{"formula": "TaH2Cp2 adsorbed on N-terminated ε-TaN(10-11)", "xc": "rev-vdW-DF2", "remark": "an adsorbate's ring lies on the surface, and has nearly left its metal", "shortest bond from adsorbate Ta to surface N [Å]": 2.15, "shortest bond from adsorbate Ta to surface Ta [Å]": 2.92, "shortest bond from adsorbate C to surface Ta [Å]": 2.23, "shortest bond from adsorbate H to surface Ta [Å]": 1.86, "longest Ta-C bond length within the adsorbate [Å]": 2.72, "longest Ta-H bond length within the adsorbate [Å]": 2.02}
{"formula": "O interstitial near the amorphous HfO2/amorphous In3GaZn2O8 interface", "case": "depth 1.4 Å in a-HfO2 from interface 2, q = 0: 2 Hf and 1 O neighbours, q = -2: 2 Hf and 1 Zn neighbours", "xc": "HSE", "remark": "one site in one model; a metastable level; the defect moves or rebonds away from this site; not converged with the cell's size; this method missed its lab check; includes rebonding", "vertical level above valence band of amorphous In3GaZn2O8 (charge -1 to -2) [eV]": 2.57, "relaxation energy after the vertical transition (charge -1 to -2) [eV]": 1.51, "vertical level above valence band of amorphous In3GaZn2O8 (charge -2 to -1) [eV]": 0.24, "relaxation energy after the vertical transition (charge -2 to -1) [eV]": 0.82, "mass-weighted displacement ΔQ between the charge states (-1/-2) [amu^½ Å]": 6.7}
{"formula": "gas-phase ligand exchange between NiHCl and SiH4 to form NiH2 and SiH3Cl", "xc": "transition-state theory with Eckart tunneling on r2SCAN-D4//ωB97X-D3(BJ)", "remark": "not checked against measurements", "log10 of the rate constant in cm³ molecule⁻¹ s⁻¹ (100 °C, high-pressure limit)": -18.0, "log10 of the rate constant in cm³ molecule⁻¹ s⁻¹ (200 °C, high-pressure limit)": -16.3, "log10 of the rate constant in cm³ molecule⁻¹ s⁻¹ (300 °C, high-pressure limit)": -15.4, "log10 of the rate constant in cm³ molecule⁻¹ s⁻¹ (400 °C, high-pressure limit)": -14.8}
{"formula": "SiH2I–I bond-breaking step SiH2I2* → SiH2I* + I* on Si-terminated NbSi2(10-12) with 3.9 N(CH3)2 nm⁻² preadsorbed", "case": "supercell area of 1.53 nm²", "xc": "harmonic transition-state theory on rev-vdW-DF2", "remark": "this method missed its lab check on clean surfaces' barriers; an adsorbed state may be short-lived; it may split as it lands; the layer rearranges into a higher form than its reference, and a lower one may exist; only an estimate, as no saddle converged", "log10 of the forward rate constant in s⁻¹ (200 °C)": 4.6, "log10 of the forward rate constant in s⁻¹ (300 °C)": 6.0, "log10 of the forward rate constant in s⁻¹ (400 °C)": 6.9}
{"formula": "hexagonal La2O3", "sg": "P-3m1", "case": "N on O's site next to Zr on La's site, charge -2, at a 6-fold site of O, Cs symmetry, local vibrational mode: the only one, mainly a stretch of Zr-N", "xc": "PBEsol at r2SCAN's lattice", "remark": "its lab check passed, but had no case like this", "harmonic wavenumber [cm-1]": 576}
{"formula": "bixbyite Y2O3", "case": "nickel incorporated on the yttrium sublattice, charge -2, spin 1/2, on the Y site with 6 O at a mean 2.28 Å, about C1 symmetry, nucleus: O with 1 Ni at 2.01 Å and 3 Y at 2.22 to 2.31 Å, 2.01 Å from the atom with the most spin", "xc": "PBEsol on HSE06 geometries", "isotropic ¹⁷O hyperfine coupling a [MHz]": -10.5, "axial ¹⁷O hyperfine coupling b (A∥ = a + 2b) [MHz]": -4.85, "quadrupole coupling eQVzz/h of ¹⁷O [MHz]": -2.58, "net spin on the atom (in its Voronoi cell) [electrons]": 0.025}
{"formula": "MgO (magnesium oxide)", "case": "hydrogen–lithium defect pair (H_i–Li_Mg), charge 0, Cs symmetry, atom: the defect's Li, with 1 H and 5 O as neighbours", "xc": "r²SCAN", "on-site force constant (stiffest axis, with all other atoms held) [eV/Å²]": 9.83, "on-site force constant (middle axis, with all other atoms held) [eV/Å²]": 3.77, "on-site force constant (softest axis, with all other atoms held) [eV/Å²]": 2.53}
{"formula": "sandwich of non-crystalline HfO2 between TaN(001) slabs (oxygen content raised by 4.8 atoms per nm²)", "case": "Hf atom (bonded to 6 O at 1.98 to 2.28 Å; bonded to the added O; 3.0 Å into the amorphous HfO2 from the electrode's outer plane) at interstitial O (1.9 Å into the amorphous HfO2 from the electrode's outer plane) in a stack", "xc": "LAK ΔSCF on r2SCAN geometries", "remark": "atoms' shifts narrowly missed their lab check; one small model of the interface; the stack has a lower, rebuilt form; includes a wider rearrangement of the stack; without the defect, a final state screened by an electron from the metal, up to 1 eV under the poorly screened one; a final state screened by an electron from the metal, up to 1 eV under the poorly screened one; the frozen core made Hf's shifts 21% too large in test molecules", "core-level Hf 4f binding-energy shift (relative to the same atom without the defect) [eV]": -0.08}
{"formula": "reaction Zr(CH3)2Cp2* → Zr(CH2)(CH3)Cp2* + H* on Si-terminated ZrSi2(021) (axes c < a < b)", "xc": "r2SCAN+rVV10//rev-vdW-DF2", "remark": "this method puts whole depositions too far uphill", "reaction energy (each species adsorbed separately) [eV]": -0.93}
{"formula": "BPSG oxide with atomic ratios B/Si = 3/14 and P/Si = 2/14 (simulation cell Si28B6P4O75)", "case": "reaction Si-O + H2S → Si-SH + H-O of one molecule with one Si-O bond, a single typical 1.61 Å bond between the attacked Si (bound to 4 O) and the leaving O (bound to 2 Si, bond angle 150°)", "xc": "PBE0-D3(BJ) on r2SCAN+rVV10 geometries", "remark": "the glass is a bond-switching model", "computed gap of the cell at Γ (before the molecule comes) [eV]": 7.63, "computed gap of the cell at Γ (with the molecule beside it, before it reacts) [eV]": 6.43, "computed gap of the cell at Γ (at the transition state) [eV]": 6.67, "computed gap of the cell at Γ (in the product) [eV]": 7.12}
{"formula": "MgZnSe2", "sg": "P-4m2", "case": "Co on Zn's site, an ordered alloy, with the pure elements as reservoirs", "xc": "r2SCAN+rVV10 with HSE06 band edges", "remark": "not checked against measurements", "formation energy with Fermi level in mid gap [eV]": 1.20, "most stable charge with Fermi level in mid gap [e]": 0.00}
{"formula": "hydroxylated (101) face of α-cristobalite SiO2 with 4.9 OH nm⁻² present as single silanols", "case": "band of the O-H stretch of weakly hydrogen-bonded OH bonded to Hf and Si (mixed with the O-H stretch of hydrogen-bonded OH bonded to Si; one mode per cell) at the reacting site after the step O-HfCl3* + Me2NNH2 → O-HfCl2(NHNMe2)* + HCl (earlier: HfCl4 binds at O-H and loses Cl as HCl), 1.6 nm² surface cell", "xc": "GGA-PBEsol", "remark": "not checked against measurements; the product may have lower forms", "infrared intensity (per cell, field normal to the surface) [km/mol]": 28}
{"formula": "argutite (GeO2)", "case": "cobalt incorporated on the germanium sublattice, charge 0, spin 1/2, about D2h symmetry, nucleus: O with 3 Ge at 1.87 to 1.91 Å, 3.35 Å from the atom with the most spin, mean of 4 alike", "xc": "r2SCAN on HSE06 geometries", "quadrupole coupling eQVzz/h of ¹⁷O [MHz]": 7.85, "net spin on the atom (in its Voronoi cell) [electrons]": 0.002}
{"formula": "ordered Hf0.5Zr0.5O2", "sg": "Pc, No. 7", "case": "aluminum–aluminum defect pair (Al_Zr–Al_Zr), polar orthorhombic phase, Hf and Zr in alternate (001) planes, charge -1, spin 1/2, about C1 symmetry, nucleus: Al with 5 O at 1.86 to 2.20 Å, part of the defect, 2.74 Å from the atom with the most spin", "xc": "DD-PBE0 on HSE06 geometries", "remark": "this charge is never the stable one", "quadrupole coupling eQVzz/h of ²⁷Al [MHz]": 6.78, "net spin on the atom (in its Voronoi cell) [electrons]": -0.001}
{"formula": "4H-SiC", "sg": "P63mc", "case": "F on C's site next to Mg on Si's site, 4H polytype, charge 0, spin 1/2, on the hexagonal site of C and the quasi-cubic site of Si, about C1 symmetry, nucleus: Si with 4 C at 1.88 to 1.89 Å, 2.92 Å from the atom with the most spin", "xc": "r2SCAN on HSE06 geometries", "remark": "this charge is never the stable one", "net spin on the atom (in its Voronoi cell) [electrons]": 0.021}
{"formula": "the reaction SiH4* → SiH3* + H* on Co/Si-terminated CoSi(100) precovered with 3.4 CO per nm²", "case": "1.17 nm² cell", "xc": "harmonic transition-state theory on optB88-vdW//rev-vdW-DF2", "remark": "the same calculation in rev-vdW-DF2 missed its lab check on clean surfaces' barriers; it may split as it lands", "log10 of the forward rate constant in s⁻¹ (200 °C)": 11.3, "log10 of the forward rate constant in s⁻¹ (300 °C)": 11.7, "log10 of the forward rate constant in s⁻¹ (400 °C)": 11.9}
{"formula": "ScF3 (100) facet at its site of sixfold coordination", "case": "reaction Sc(py)* + pyridine(g) → Sc(py)2* (py = pyridine) at a top Sc atom (originally bonded to 6 F), 1.62 nm² supercell", "xc": "ωB97M-V//r2SCAN+rVV10", "remark": "not checked against measurements; a state may be metastable", "reaction energy of the ligand's uptake [eV]": -1.28}
{"formula": "reaction SiCl4* → SiCl3* + Cl* on Ru/Si-terminated CsCl-type RuSi(110) precovered with 12.3 O per nm²", "case": "supercell area of 0.97 nm²", "xc": "harmonic transition-state theory on RPBE//rev-vdW-DF2", "remark": "the layer has a lower arrangement that the search missed; the surface itself rearranges; counts from the reactant's rearranged layer; the search may have missed a lower arrangement of the layer; may include a further rebuilding of the surface; only an estimate, as no saddle converged; may be too fast, as any rise to the separated fragments isn't counted; DFT didn't follow the whole path", "log10 of the reaction probability per collision from the gas (300 °C, if the layer doesn't block it)": -26.6}
{"formula": "a single Zr adatom at a B step (with a triangular microfacet) of Al(111)", "xc": "r2SCAN+rVV10", "remark": "this method missed its lab check on metal adatoms; the adatom is metastable, as it's lower once it enters or rearranges the surface", "adsorption energy at the step's foot, from the free atom (negative if bound) [eV]": -5.184}
{"formula": "HfO2/SiO2 on (001) Si0.75Ge0.25 coherently strained to silicon", "case": "Si atom (bonded to 1 O at 1.69 Å, 1 S at 2.04 Å, 1 Si at 2.31 Å and 1 Ge at 2.32 Å; bonded to the added S; 0.7 Å into the Si0.75Ge0.25 from the Si0.75Ge0.25/SiO2 interface at the channel's upper face) at a Si dangling bond (backed by one Ge, one O and one Si) with added S (charge -1; 0.2 Å into the Si0.75Ge0.25 from the Si0.75Ge0.25/SiO2 interface at the channel's upper face) in a stack", "xc": "PBEsol ΔSCF on HSE06 geometries", "remark": "atoms' shifts narrowly missed their lab check; one small model of the interface; the alloy is an ordered stand-in; the frozen core made Si's shifts 12% too large in test molecules", "core-level Si 2p binding-energy shift (relative to the mean line inside the Si0.75Ge0.25 without the defect) [eV]": 0.29, "initial-state part of the Si 2p shift (relative to the mean line inside the Si0.75Ge0.25 without the defect) [eV]": -0.14, "final-state (screening) part of the Si 2p shift (relative to the mean line inside the Si0.75Ge0.25 without the defect) [eV]": 0.43}
{"formula": "a-InGaZnO (In:Ga:Zn = 1:4:1)", "case": "Ga atom (bonded to 5 O; 3.52 Å from the defect) at an O vacancy (charge 0; the missing O was bonded to 1 In, 2 Ga and 1 Zn; nearest metals Ga at 1.5 Å, Zn at 1.8 Å, In at 2.3 Å, Ga at 2.8 Å and Zn at 3.1 Å)", "xc": "r²SCAN", "remark": "such values missed their lab check; a learned potential made the glass", "quadrupole coupling C_Q of ⁷¹Ga [MHz]": 12.1, "field-gradient asymmetry η": 0.27}
{"formula": "GaSb (F-43m) with C replacing 1.56% of the Sb atoms (2.7×10²⁰ cm⁻³)", "case": "neutral dopants in a periodic supercell, lattice constants fixed at the undoped r2SCAN+rVV10 values, without SOC", "xc": "TASK on r2SCAN geometries", "remark": "not checked against measurements", "number of free holes per dopant": 1}
{"formula": "rupture of the Si–N linkage of Si(OH)2F-NHSiH3, a molecular model of silicon nitride, by HF together with HCl in aqueous medium", "case": "reactants plus 3 explicit H2O, preformed etchant complex conc. 1 M, associative mechanism", "xc": "ωB97M-V/C-PCM//B3LYP-D4", "remark": "this method missed its lab check; the change with temperature is unreliable; ωB97M-V's Si-N barriers are far below those from measured etch rates", "log10 of the Eyring rate per bond in s⁻¹ (80 °C, 1 mol/L of preassociated etchant)": 6.9}
{"formula": "CH3OH on CO-precovered Ru(0001) (5.9 CO/nm²)", "case": "supercell area of 1.02 nm²", "xc": "rev-vdW-DF2", "net Bader charge on the adsorbate [e]": 0.09, "work function change on adsorption [eV]": -0.45, "highest harmonic wavenumber of the adsorbate [cm-1]": 3333}